Computed values

formula  space group  theory  remark  result
Li2LaAgI6  P-3m1, trigonal  DFT (PBEsol)  -  elastic stiffness c11 16.32 GPa; elastic stiffness c12 13.37 GPa; elastic stiffness c13 5.92 GPa; elastic stiffness c33 15.75 GPa; elastic stiffness c44 -0.50 GPa
Pb2SiO4  I4/mmm, tetragonal  WC  doubtful: the cell is unstable against strain in DFT  elastic stiffness c11 190.9 GPa; elastic stiffness c12 104.6 GPa; elastic stiffness c13 63.35 GPa; elastic stiffness c33 108.9 GPa; elastic stiffness c44 -9.90 GPa; G_VRH 27.89 GPa
AgCu  Pm-3m, cubic  MACE-MPA-0 (machine-learned potential)  -  elastic stiffness c11 94.81 GPa; elastic stiffness c12 101.7 GPa; elastic stiffness c44 65.61 GPa
Ni2As  P4/nmm, tetragonal  DFT (PBEsol)  doubtful: the cell is unstable against strain in DFT  elastic stiffness c11 220.9 GPa; elastic stiffness c12 151.7 GPa; elastic stiffness c13 148.1 GPa; elastic stiffness c33 309.5 GPa; elastic stiffness c44 -103.3 GPa
Pt2AgSn  Fm-3m, cubic  HSE06 hybrid DFT  doubtful: the cell is unstable against strain in DFT  elastic stiffness c11 158.6 GPa; elastic stiffness c12 180.0 GPa; elastic stiffness c44 62.53 GPa
Pb4GeSe2Te3  R3m, rhombohedral  PET-OMat-S (machine-learned potential)  -  elastic stiffness c11 55.85 GPa; elastic stiffness c12 32.15 GPa; elastic stiffness c13 23.05 GPa; elastic stiffness c33 34.13 GPa; elastic stiffness c44 -74.19 GPa
Sc3Ga  I4/mmm  PET-OMat-S (machine-learned potential)  doubtful: the cell is unstable against strain in DFT  elastic stiffness c11 14.14 GPa; elastic stiffness c12 115.9 GPa; elastic stiffness c13 48.61 GPa; elastic stiffness c33 71.95 GPa; elastic stiffness c44 33.42 GPa
RbLiTeF6  P312, trigonal  PET-MAD-S 1.6 (machine-learned potential)  -  elastic stiffness c11 27.87 GPa; elastic stiffness c12 38.78 GPa; elastic stiffness c13 18.02 GPa; elastic stiffness c33 36.23 GPa; elastic stiffness c44 13.74 GPa